Simulation summary

cesium hexafluoroplatinate(IV) [Fm-3m] was studied in PBE0, where its E_form equals -2.3 eV/atom.